First-principles data

1. Tl₂ThU₃O₁₂ (R3̄m): r²SCAN shifted to the HSE06 gap + SOC ordinary refractive index at 589 nm 2.04, index of refraction along c at a wavelength of 589 nm 2.03
2. TlHg₂PdF₈ (P1̄): r²SCAN shifted to the HSE06 gap n (λ = 589 nm, E at 16° to a) 1.85, refractive index (589 nm, 38° from c) 1.91, n(589 nm) at 41° from the b axis 2.00
3. RbNaAl2Br8 (R-3): r²SCAN+rVV10 shifted to the HSE06 gap ordinary refractive index at 589 nm 1.78, index of refraction along c at a wavelength of 589 nm 1.77
4. TlIn₂GaBr₄ (P2/m): r²SCAN+rVV10 shifted to the HSE06 gap refractive index along the b axis at 589 nm 2.72, n (λ = 589 nm, E at 32° to a) 2.73, refractive index (589 nm, 13° from c) 2.74
5. ScAlTeO6 (P-31c): r²SCAN shifted to the HSE06 gap ordinary refractive index at 589 nm 1.93, index of refraction along c at a wavelength of 589 nm 1.89
6. zirconium tetraiodide (C2/c): r²SCAN+rVV10 shifted to the HSE06 gap refractive index at 589 nm for light polarized nearly perpendicular to the ab plane 2.56, refractive index along the b axis at 589 nm 2.65, n (λ = 589 nm, E at 6° to a) 2.66
7. C15H18N2O4S (P-1): r²SCAN+rVV10 shifted to the HSE06 gap refractive index at 589 nm nearly parallel to a* 1.58, refractive index (589 nm, 3° from c) 1.85, n(589 nm) at 8° from the b axis 1.86
8. Ag₂HgO₄ (I4₁/a): r²SCAN shifted to the HSE06 gap ordinary refractive index at 589 nm 3.19, index of refraction along c at a wavelength of 589 nm 3.71